DFT results

compound  symmetry  case  functional  remark  result  lab value
Br2H2K2Sr  P4/mmm  at 4 GPa  PBE+D3(BJ)  -  wavenumber of the lowest-lying optical phonon at the Brillouin zone centre (negative if imaginary) -349.8 cm⁻¹  -
LaO6Ti2Y  Pm  on the lattice of LaYSc2O6  PBE  -  near-Fermi-level density of states (DOS, window half-width ≈ 0.2 eV) 0.304 states/eV per atom; spin polarization near the Fermi level 98.41 %; largest atomic spin magnetic moment 0.771 Bohr magnetons  -
TiSnS4  I-4m2  -  AM05  -  calculated Eg (direct) 0.460 eV  -
Br6CsRbSn2  P4/mmm  +3% biaxial strain in the (100) plane, other dimensions held  HSE06@PBE  -  calculated Eg (direct) 1.215 eV  -
GeO6Si2  C222  +3% uniaxial strain along [001]  HSE06@PBE  -  calculated Eg 6.45 eV  -
O8Ti3Zr  P-4m2  -2.4% biaxial strain in the (001) plane  PBE  -  strain perpendicular to the (001) plane 3.549 %  -
CrB  Cmcm  -  PBEsol  -  maximum distance from Cr to its first-shell neighbors 2.248 Å  -
MoSi4Zr  P2  -  r2SCAN  -  ΔHf -0.43 eV/atom  -
CdI2-type Br2Mg  -  -0.5% biaxial strain in the (0001) plane  PBE+D3(BJ)  without LO-TO splitting  highest optical phonon frequency at Γ 307 cm⁻¹  -
Cu2ZnTiS4  I-42m  -  PET-MAD-S 1.6 (machine-learned potential)  -  incompressibility 82 GPa  -
MoS6TiZr  -  two-dimensional crystal  HSE06  doubtful: this k-mesh is coarse for a metal  E_vac − EF 6.36 eV  -
Na2AgF4  Cmmm  -  PBE  doubtful: the average over energy may be far from the value at the Fermi level itself, and can even change the other way  near-Fermi-level density of states (DOS, window half-width ≈ 0.2 eV) 0.687 states/eV per atom  -
AgAuGa2O4  P-6m2  -  PBEsol  -  wavenumber of the lowest-lying optical phonon at the Brillouin zone centre (negative if imaginary) 43.08 cm⁻¹  -
Co4LiMn3O12  Im-3  -  PBE+U  -  ΔHf -1.52 eV/atom  -
SrNb2C2  P2/m  +2% biaxial strain in the (010) plane, other dimensions held  LDA  -  calculated Eg 0.00 eV  -
rock-salt AlSb  Fm-3m  -  RPBE  -  incompressibility 58 GPa  AlSb (zincblende, F-43m): bulk modulus = 58.2 GPa
MnFeCo3Ni3  P4mm  +4.5% uniaxial strain along [001]  r2SCAN  -  near-Fermi-level density of states (DOS, window half-width ≈ 0.2 eV) 0.703 states/eV per atom; spin polarization near the Fermi level -56.46 %; largest atomic spin magnetic moment 3.371 Bohr magnetons  -
FeMnNi2  I-4m2  +2.4% biaxial strain in the (001) plane  LDA  not the ground state  calculated Eg 0.00 eV  -
Ba2HgMnS4  P4/mmm  +4.5% shear strain between [100] and [001]  r2SCAN  -  magnetic moment per atom 0.55 μB/atom  -
CaGe4HfRu4  C2/m  +2.4% shear strain between [001] and [010]  PBE  -  near-Fermi-level density of states (DOS, window half-width ≈ 0.2 eV) 0.537 states/eV per atom; strain-induced change in total energy 2.413 meV per atom; shear stress component 1.835 GPa  -
N3Ta2W  P-6  -  PET-OMAD-S (machine-learned potential)  -  incompressibility 320 GPa  -
MnFePtNi  Pmmm  -  PET-OMat-S (machine-learned potential)  not the ground state  average volume per atom 11.9 Å^3/atom  -
GeHfRh  P-62m  -  r2SCAN  -  average volume per atom 16.2 Å^3/atom  -
NbIr3  Pm-3m  -  PBE  -  elastic stiffness c44 246.8 GPa; ν (Hill average) 0.233; polycrystalline longitudinal elastic wave velocity vl 5.662 km/s; polycrystalline transverse sound velocity 3.340 km/s; Debye temperature from elastic constants 446.0 K  -